Simulation summary

ordered Hf0.5ZrTi0.5N(010) (Amm2), d_slab = 3.8 Å
functional: PBE
mean distance to the nearest neighbour: 2.149 Å
distance between the film's outermost nuclei: 2.875 Å
shortest distance between two atoms: 2.110 Å

hcp Tc (P63/mmc), (0001) surface, 4.4 Å film
functional: PBE
mean distance to the nearest neighbour: 2.541 Å
distance between the film's outermost nuclei: 1.984 Å
shortest distance between two atoms: 2.541 Å

SnHfS4(100) (P21), d_slab = 12.4 Å
functional: PBEsol
mean distance to the nearest neighbour: 2.446 Å
distance between the film's outermost nuclei: 11.98 Å
shortest distance between two atoms: 2.404 Å

In2Cd(001) (C2/m), d_slab = 15.2 Å
functional: PBEsol
mean distance to the nearest neighbour: 3.115 Å
distance between the film's outermost nuclei: 12.49 Å
shortest distance between two atoms: 3.100 Å

Au2In3Sn (R-3m), (10-11) surface, 8.0 Å film
functional: PBEsol
mean distance to the nearest neighbour: 2.780 Å
distance between the film's outermost nuclei: 7.487 Å
shortest distance between two atoms: 2.677 Å

antimony tritelluride, sheet
functional: PBEsol
mean distance to the nearest neighbour: 2.903 Å
height between the outermost atoms: 6.468 Å
lattice constant a: 4.220 Å
lattice constant b: 10.45 Å
mean distance from Te to its 3 nearest neighbours: 2.991 Å

rocksalt gadolinium mononitride(110), d_slab = 7.0 Å
functional: PBEsol
mean distance to the nearest neighbour: 2.236 Å
distance between the film's outermost nuclei: 5.092 Å
shortest distance between two atoms: 2.226 Å

WTa(010) (Cmmm), d_slab = 9.2 Å
functional: PBE
mean distance to the nearest neighbour: 2.747 Å
distance between the film's outermost nuclei: 6.962 Å
shortest distance between two atoms: 2.696 Å

CdTiBr3Cl3, sheet
functional: PBEsol
mean distance to the nearest neighbour: 2.437 Å
height between the outermost atoms: 3.019 Å
lattice constant a: 6.454 Å
lattice constant b: 6.653 Å
mean distance from Cl to its 2 nearest neighbours: 2.506 Å
mean distance from Br to its 2 nearest neighbours: 2.614 Å

BiSbSe3 (R3m), sheet, 3 layers
functional: PBE+D3(BJ)
mean distance to the nearest neighbour: 2.863 Å
height between the outermost atoms: 25.88 Å
mean spacing of the layers: 9.463 Å

bcc wolfram(111), d_slab = 14.6 Å
functional: PBEsol
mean distance to the nearest neighbour: 2.631 Å
distance between the film's outermost nuclei: 13.12 Å
shortest distance between two atoms: 2.483 Å

NaGeN(11-20) (P63mc), d_slab = 6.2 Å
functional: PBE
mean distance to the nearest neighbour: 2.038 Å
distance between the film's outermost nuclei: 5.291 Å
shortest distance between two atoms: 1.858 Å

AuCuSn2 (P-6m2), (11-20) surface, 10.6 Å film
functional: PBEsol
mean distance to the nearest neighbour: 2.603 Å
distance between the film's outermost nuclei: 8.522 Å
shortest distance between two atoms: 2.424 Å

α-tin(II) selenide (Pnma), sheet, 3-layer stack
functional: rev-vdW-DF2
mean distance to the nearest neighbour: 2.758 Å
height between the outermost atoms: 14.59 Å
mean spacing of the layers: 5.824 Å

Al2CTe(11-20) (R3m), d_slab = 7.3 Å
functional: PBEsol
mean distance to the nearest neighbour: 2.090 Å
distance between the film's outermost nuclei: 6.565 Å
shortest distance between two atoms: 1.857 Å

Al3As2Sb(100) (Imm2), d_slab = 8.3 Å
functional: PBEsol
mean distance to the nearest neighbour: 2.479 Å
distance between the film's outermost nuclei: 7.009 Å
shortest distance between two atoms: 2.435 Å